Computed values

RuPd3Si2Ge2 (space group Pm, monoclinic) was studied in vdW-DF-cx, where its calculated band-gap energy equals 0.0 eV. Ti2Si (space group P-62m, hexagonal) was studied in GAM, where its N(E) within ~0.2 eV of E_F equals 0.543 states/eV per atom. Neutral P on the In site (site 4 of 4) in In7NP6 (space group Imm2, orthorhombic) (28 atoms/cell) was studied in r²SCAN, where its average outward displacement of the defect's nearest neighbors equals -0.029 angstrom and its largest host-atom relaxation distance equals 0.699 angstrom. Within PBEsol, Tl substituting for In (next to 2 As and 2 Te) in AgIn3As2Te2 (space group P-4m2, tetragonal) (1 out of 12) is found to have a substitutional energy of 0.7 eV. Within PBEsol, the (001) surface of Li2O (space group P42/mnm) (18.4 Å film) is found to have an ionization potential (IP) of 4.9 eV. Fe6CoPt2Ni (space group P4mm, tetragonal) was studied in HSE06, where its net magnetization equals 2.2 μB per atom. A thin film exposing the (0001) face of AsTe2 (thickness ≈ 11 Å) was studied in HSE06, where its N(E) within ~0.2 eV of E_F equals 0.864 states/eV per atom. Within SevenNet-l3i5 (machine-learned potential), La4Se3SO4 (space group Cm, monoclinic) is found to have a formation energy of -2.6 eV per atom. A neutral missing Se atom in KCrSeTe (space group R3m, rhombohedral) (28 atoms/cell) was studied in LDA, where its calculated largest energy gap near the Fermi level equals 0.246 eV and its calculated highest occupied to lowest unoccupied eigenvalue gap equals 0.000 eV. Within r²SCAN, a (10-10)-oriented Ti6MnP2 surface (space group P-62m, hexagonal) (5.9-Å-thick slab) (remark: doubtful) is found to have a N(E) within ~0.2 eV of E_F of 0.746 states/eV per atom, a near-E_F spin polarization of 0.29 % and a maximum site-projected spin moment of 1.278 μB. Within r²SCAN, a neutral Ru vacancy in TaRu3 (space group P63/mmc) (24-atom cell) is found to have a N(E) within ~0.4 eV of E_F of 1.050 states/eV per atom. Within HISS, a (100)-oriented CdZn2S3 surface (space group Imm2, orthorhombic) (3.9-Å-thick slab) is found to have an E_vac − E_CBM of 3.0 eV. Within HSE06, Sc6Zn5Si (space group Cmmm, orthorhombic) is found to have a formation energy of -0.5 eV per atom. Within r2SCAN+rVV10, Mg substituting for Bi (next to 6 Te) in Bi2Sb4Se3Te6 (space group P3m1, trigonal) (1 out of 6) is found to have a substitutional energy of -1.0 eV. The (100) surface of PtCu3Zn (space group C2/m) (8.2 Å film) was studied in PBEsol, where its N(E) within ~0.2 eV of E_F equals 0.355 states/eV per atom. A neutral missing Pb atom (site 1 of 4) in Pb6CdSnS8 (space group P2/m, monoclinic) (pure-element reservoirs, 32-atom supercell) was studied in PBEsol, where its formation energy E_f equals 1.4 eV. Within PET-OMat-S (machine-learned potential), Pb substituting for Al in CoGa4Al (space group I4/mcm, tetragonal) (1 out of 4) is found to have a substitutional energy of 1.7 eV. A neutral missing Mg atom (site 2 of 2) in Mg2Hg5Te7 (space group Cm, monoclinic) (pure-element reservoirs, 42-atom supercell) was studied in MACE-MPA-0 (machine-learned potential), where its formation energy E_f equals 2.6 eV. A thin film exposing the (100) face of Ti5Sn (approximately 8 Å thick, with Zr on the outermost Ti sites) was studied in HISS, where its N(E) within ~0.2 eV of E_F equals 0.669 states/eV per atom. The (010) surface of InGa2PSb2 (space group Cm) (6.4 Å film) was studied in r²SCAN, where its E_vac − E_CBM equals 4.5 eV. Neutral La on the In site (next to 2 In and 8 La) in La5In3 (space group C2/c, monoclinic) (32 atoms/cell) was studied in r²SCAN, where its N(E) within ~0.4 eV of E_F equals 1.032 states/eV per atom. The (11-20) surface of ScAlN2 (space group P3m1) (5.0 Å film) was studied in HSE06, where its calculated minimum direct band gap equals 2.817 eV. MgAg2TeSe4 (space group Imma, orthorhombic) was studied in r²SCAN, where its N(E) within ~0.4 eV of E_F equals 0.272 states/eV per atom. As2SSe2 (space group C2/m, monoclinic) was studied in HISS, where its calculated largest energy gap near the Fermi level equals 1.360 eV and its calculated highest occupied to lowest unoccupied eigenvalue gap equals 1.360 eV. In the lab, As2SSe2 (amorphous) shows an optical gap of 1.62 eV (298 K, glass; edge at 15% transmission, 0.178 cm thick (absorption about 8 cm-1), optical transmission). Within optB88-vdW, neutral Se on the S site in BaLaCuS2Se (space group Cmcm, orthorhombic) (pure-element reservoirs, 36-atom supercell) (remark: doubtful: it includes the strain energy of another functional's geometry) is found to have a formation energy E_f of 0.6 eV. Ti2MnFe (space group Fm-3m, cubic) was studied in PBEsol, where its N(E) within ~0.4 eV of E_F equals 0.840 states/eV per atom, its near-E_F spin polarization equals -22.32 % and its maximum site-projected spin moment equals 0.390 μB. P substituting for O (site 3 of 3) in Ba4AgAuO6 (space group Cmcm) (1 in 12) was studied in PBEsol (remark: doubtful), where its net magnetic moment of the simulation cell (spin only) equals 0.500 μB and its maximum site-projected spin moment equals 0.170 μB. Cs2PoAt6 (space group Fm-3m, cubic) was studied in optB88-vdW, where its calculated band-gap energy equals 1.0 eV. A thin film exposing the (010) face of VRh5 (approximately 11 Å thick, with Ru on the outermost Rh sites) was studied in TM, where its work function φ equals 4.8 eV. Within EV93, a (001)-oriented KMnCl3 surface (space group P2_1/m, monoclinic) (8.0-Å-thick slab) (remark: not the ground state) is found to have an ionization potential (IP) of 5.2 eV. Within r2SCAN+D3(BJ)-ATM, the (100) surface of AlBiO4 (space group Cmmm) (6.5 Å film) is found to have a calculated band-gap energy of 0.3 eV. Within PBE0, Lu substituting for In (site 1 of 2) in bixbyite In2O3 (1 out of 16) is found to have a calculated largest energy gap near the Fermi level of 3.471 eV and a calculated highest occupied to lowest unoccupied eigenvalue gap of 3.471 eV. When undoped In2O3 (cubic, Ia-3) is measured, the band gap is 2.8 eV.